Interstitial Ru in Mo2C (Pbcn) was studied in r²SCAN (remark: not checked against measurements; a lower, disordered structure isn't counted), where its solution energy (against bulk Ru) equals 5.31 eV.
B bound to the Ru vacancy in ruthenium silicide (RuSi) (Pm-3m, No. 221) (B next to 2 Si and 4 Ru, host Si displaced off the lattice sites, including the vacancy's formation, B taken from α-rhombohedral B, removed Ru referred to the pure element) was studied in r²SCAN+rVV10 on rescaled r²SCAN geometries (remark: not checked against measurements), where its solution energy (without zero-point energy) equals 4.17 eV.
W on Al's site in RuAl (Pm-3m) (rich limits set by the pure elements or spontaneous vacancies, ignoring other compounds) was studied in optB86b-vdW on r²SCAN geometries (remark: not checked against measurements), where its solution energy (Ru-rich, W from bulk W) equals -0.91 eV and its solution energy (Al-rich, W from bulk W) equals 0.35 eV.
Within PBE0-D3(BJ) on r²SCAN+rVV10 geometries, one H2O molecule in amorphous fluorinated silicon oxide (SiOF) with 7 at.% fluorine (simulation cell Si36F8O68) (most stable location in one simulation box, center-to-nearest-atom distance in undisturbed glass: 2.64 Å, shortest contact: H···O 1.91 Å) (remark: not checked against measurements; the glass is a bond-switching model) is found to have a solution energy (from the free gas, negative if bound) of -0.43 eV.
Within r²SCAN+rVV10, one Ar atom in amorphous SiO2 (at one cell's lowest site, centred 3.05 Å from the nearest atom of the undisturbed glass, closest contact Ar to O 3.10 Å) (remark: not checked against measurements; a learned potential made the glass) is found to have a solution energy (from the free gas, negative if bound) of -0.22 eV and a zero-point correction to the solution energy of 0.01 eV.
The point defect Cu(Ta) in Ta (P42/mnm, No. 136) (lowest-energy inequivalent site) was studied in r²SCAN (remark: not checked against measurements), where its solution energy (against bulk Cu) equals 0.28 eV.
Within PBEsol on r²SCAN geometries, Cu interstitial in a-Ga2O3 (charge +1, Fermi level at the gap centre, ⟨lowest-energy site⟩ averaged over the simulation cells) (remark: not checked against measurements; a learned potential made the glass; the glass settled further in some cells) is found to have a solution energy (against bulk Cu) of -0.26 eV and a solution energy (against a free Cu atom) of -4.33 eV.
The point defect Ag(Sc) in Al3Sc intermetallic (Pm-3m, No. 221) (chemical potentials bounded by the elemental phases or spontaneous vacancy formation, competing compounds not considered) was studied in optB86b-vdW on r²SCAN geometries (remark: not checked against measurements), where its solution energy (Al-rich, Ag from bulk Ag) equals 0.91 eV and its solution energy (Sc-rich, Ag from bulk Ag) equals 2.82 eV.
Within r²SCAN+rVV10 on r²SCAN geometries, Mg interstitial in a-MgSiO3 (charge 0 e, most stable site in each amorphous cell, cell-averaged) (remark: not checked against measurements; a learned potential made the glass) is found to have a solution energy (against bulk Mg) of -0.50 eV and a solution energy (against a free Mg atom) of -2.31 eV.
Within optB86b-vdW on r²SCAN geometries, the point defect Cu(Ti) in Ti3SiC2 (P63/mmc, No. 194) (lowest-energy inequivalent site) (remark: not checked against measurements) is found to have a solution energy (against bulk Cu and bulk Ti) of 3.75 eV.
One NH3 molecule in borophosphosilicate glass with three B and two P to 14 Si (modelled as Si28B6P4O75) (at one cell's lowest site, centred 2.17 Å from the nearest atom of the undisturbed glass, closest contact N to B 1.67 Å) was studied in r²SCAN on r²SCAN+rVV10 geometries (remark: not checked against measurements; the glass is a bond-switching model), where its solution energy (from the free gas, negative if bound) equals -0.82 eV.
Within r²SCAN, the point defect Ru(C) in tantalum carbide (TaC) (Fm-3m, No. 225) (remark: not checked against measurements) is found to have a solution energy (against bulk Ru and diamond) of 5.56 eV.
Within r²SCAN+rVV10, one HCl molecule in hydrogenated amorphous silicon carbon nitride (SiCN:H) with 39 at.% H (model composition Si36N22C28H54) (most stable location in one simulation box, center-to-nearest-atom distance in undisturbed glass: 2.7 Å, shortest contact: H···N 1.66 Å) (remark: not checked against measurements; the glass is a bond-switching model; for the intact gas, which may also react with the glass) is found to have a solution energy (from the free gas, negative if bound) of -0.61 eV and a zero-point correction to the solution energy of 0.05 eV.
H bound to the Cu vacancy in CuAl2 intermetallic (I4/mcm, No. 140) (H adjacent to 2 Al, relative to the defect-free crystal and gas-phase H2, pure Cu as reservoir for the removed Cu) was studied in PBEsol on rescaled r²SCAN geometries (remark: not checked against measurements; a site further from the vacancy may bind it more), where its solution energy (without zero-point energy) equals 1.48 eV and its solution energy (with zero-point energy from r2SCAN) equals 1.54 eV.
Within r²SCAN, the point defect N(i) in Pd (Fm-3m, No. 225) (most stable site with zero-point energy, N next to 6 Pd, N taken from N2 gas) (remark: this method missed its lab check on heats of solution; run without spin, though r2SCAN would give the crystal moments) is found to have a solution energy (with zero-point energy) of 1.31 eV.
Within PBEsol on rescaled r²SCAN geometries, the point defect Ar(i) in Mo (Im-3m, No. 229) (preferred site, Ar with 4 neighboring Mo, referenced to gas-phase Ar) (remark: not checked against measurements) is found to have a solution energy (without zero-point energy) of 12.21 eV and a solution energy (with zero-point energy from r2SCAN) of 12.28 eV.
Within r²SCAN+rVV10 on r²SCAN geometries, K interstitial in a-Al3O3N (charge +1, Fermi level at the gap centre, ⟨lowest-energy site⟩ averaged over the simulation cells) (remark: not checked against measurements; a learned potential made the glass; the glass settled further in some cells) is found to have a solution energy (against bulk K) of -0.30 eV and a solution energy (against a free K atom) of -1.22 eV.
One NO molecule in OSG network (SiCOH) of composition Si32C16O48H32 whose bridging units are 25% CH2 (most stable location in one simulation box, center-to-nearest-atom distance in undisturbed glass: 2.3 Å, shortest contact: N···H 2.57 Å) was studied in r²SCAN on r²SCAN+rVV10 geometries (remark: not checked against measurements; the glass is a bond-switching model; the search can miss sites where the gas takes an electron or reacts), where its solution energy (from the free gas, negative if bound) equals -0.09 eV.
Rh interstitial in a-W2C (seeded in the largest open-volume sites and relaxed, site-averaged) was studied in PBEsol on r²SCAN geometries (remark: not checked against measurements; a learned potential made the glass; the glass settled further at some sites), where its solution energy (against bulk Rh) equals 0.23 eV.
The point defect In(Ti) in TiAl3 intermetallic (I4/mmm, No. 139) was studied in RPBE on r²SCAN geometries (remark: not checked against measurements), where its solution energy (against bulk In and bulk Ti) equals 3.01 eV.
The point defect Ni(B) in titanium boride (TiB2) (P6/mmm, No. 191) was studied in RPBE on r²SCAN geometries (remark: not checked against measurements; may not be converged with the cell's size), where its solution energy (against bulk Ni and bulk B) equals 2.96 eV.
Within PBE0-D3(BJ) on r²SCAN+rVV10 geometries, one He atom in amorphous SiO2 network averaging 1/6 OH group per Si atom (model stoichiometry Si36O75H6) (most stable location in one simulation box, center-to-nearest-atom distance in undisturbed glass: 2.94 Å, shortest contact: He···O 2.96 Å) (remark: not checked against measurements; the glass is a bond-switching model) is found to have a solution energy (from the free gas, negative if bound) of -0.05 eV.
Within r²SCAN, the point defect Ru(Ta) in tantalum nitride (Ta2N) (P-31m, No. 162) (remark: not checked against measurements) is found to have a solution energy (against bulk Ru and bulk Ta) of 2.25 eV.
The point defect Au(i) in titanium aluminum nitride (TiAlN2) (I41/amd, No. 141) (ordered phase of the alloy) was studied in optB86b-vdW on r²SCAN geometries (remark: not checked against measurements), where its solution energy (against bulk Au) equals 11.61 eV.